## Te2As2S (space group P-1), 2D sheet, 2-layer
mBEEF results
ionization potential: 5.5 eV

## (010)-oriented GaAl2AsSb2 surface (space group Cm), slab thickness = 4.2 Å
rSCAN results
ionization potential: 5.4 eV